| Compound | Space group | System | Method | Remark | Result | experiment |
|---|---|---|---|---|---|---|
| calcium lead hafnium oxide CaPbHf2O6 | P4/mmm | - | SCAN | doubtful | hole effective mass mh* harmonically averaged over directions 1.803 m_0 | - |
| ordered Hf0.25Ti0.75O2 | Cmmm | +1.5% isotropic strain within the (010) plane | WC | - | hole effective mass mh* harmonically averaged over directions 2.432 m_0 | - |
| strontium magnesium tungstate | I4/m | (001)-plane biaxial strain: -3.6%, cell clamped out of plane | DFT-PBE | doubtful | hole effective mass mh* harmonically averaged over directions 2.240 m_0 | - |
| In2GaAlS6 | Cm | - | DFT (LDA) | - | hole effective mass mh* harmonically averaged over directions 0.827 m_0 | - |
| AsCl3 | - | sheet | GLLB-SC | - | hole effective mass mh* harmonically averaged over directions 2.915 m_0 | - |
| ordered PbS0.5Se0.5 | - | 2D sheet | r²SCAN+rVV10 | doubtful | hole effective mass mh* harmonically averaged over directions 0.226 m_0 | - |
| ordered PbSn0.5Ge0.5S3 | Amm2 | - | DFT-r2SCAN | doubtful | hole effective mass mh* harmonically averaged over directions 0.891 m_0 | - |
| ordered CuIn0.5Ga0.5O2 | P-3m1 | under 6 GPa | DFT-PBEsol | doubtful | hole effective mass mh* harmonically averaged over directions 2.908 m_0 | - |
| sodium niobium oxide Na3NbO8 | I-42m | - | DFT-PBE | doubtful | hole effective mass mh* harmonically averaged over directions 5.771 m_0 | - |
| strontium scandium tantalum oxide Sr2ScTaO6 | Amm2 | +3.6% [001]/[100] shear strain | vdW-DF | doubtful | hole effective mass mh* harmonically averaged over directions 1.488 m_0 | - |
| Fe2Se3O9 | P63/m | uniaxial [0001] strain of -1.5% | DFT-r2SCAN | not the ground state; doubtful | hole effective mass mh* harmonically averaged over directions 3.358 m_0 | - |
| lanthanum lead sulfide La2PbS4 | I-42d | - | DFT-PBE | - | hole effective mass mh* harmonically averaged over directions 0.899 m_0 | - |
| Pb3Ti2SnO9 | Pm | - | LAK | doubtful | hole effective mass mh* harmonically averaged over directions 0.721 m_0 | - |
| strontium hafnium tin oxide Sr2HfSnO6 | I4/m | - | RPBE | doubtful | hole effective mass mh* harmonically averaged over directions 2.221 m_0 | - |
| InGaAl2O6 | R3 | -2.4% biaxial strain in the (0001) plane | DFT-PBEsol | doubtful | hole effective mass mh* harmonically averaged over directions 2.734 m_0 | - |
| YLuSi2O7 | C2 | +1.6% biaxial strain in the (001) plane | vdW-DF2 | doubtful | hole effective mass mh* harmonically averaged over directions 2.507 m_0 | - |
| ordered Ge0.2Si0.8C | P3m1 | - | GFN1-xTB (tight binding) | - | hole effective mass mh* harmonically averaged over directions 0.966 m_0 | - |
| trigonal Se | P3221 | +4.5% shear strain between [1-100] and [0001] | PBE+D3(BJ) | - | hole effective mass mh* harmonically averaged over directions 0.194 m_0; strain-induced change in total energy 5.585 meV per atom; shearing stress (τ) 1.601 GPa | unstrained Se (trigonal, P3121): hole mass 1.4 m_e (density-of-states) |
| ordered Mg0.5Zn0.5O | P3m1 | +0.8% isotropic strain within the (0001) plane | DFT-PBE | - | hole effective mass mh* harmonically averaged over directions 0.899 m_0; strain-induced change in total energy 0.985 meV per atom; average in-plane stress (σxx + σyy)/2 (tensile > 0) 1.552 GPa | - |
| B2NP | P-6m2 | - | optB88-vdW | - | hole effective mass mh* harmonically averaged over directions 0.132 m_0; Hill-averaged shear modulus GH 43.02 GPa; Young's modulus (Voigt–Reuss–Hill average) 111.3 GPa; elastic stiffness constant C11 425.2 GPa; elastic stiffness constant C12 221.9 GPa | - |
| tetragonal hafnium oxide | - | - | GLLB-SC | doubtful | hole effective mass mh* harmonically averaged over directions 1.266 m_0 | - |
| Ni2BaP2O8 | R-3 | - | PW91 | doubtful | hole effective mass mh* harmonically averaged over directions 7.418 m_0 | - |
| ordered Ba0.5Sr0.5MnO3 | P-6m2 | uniaxial [1-100] strain of +1.2% | DFT-PBE | not the ground state; doubtful: the gap is so narrow that the bands may be inverted | hole effective mass mh* harmonically averaged over directions 3.063 m_0 | - |
| Sc5InN6 | P2/m | +0.8% biaxial strain in the (001) plane | DFT-PBEsol | - | hole effective mass mh* harmonically averaged over directions 0.427 m_0; strain-induced change in total energy 2.014 meV per atom; average in-plane stress (σxx + σyy)/2 (tensile > 0) 3.692 GPa | - |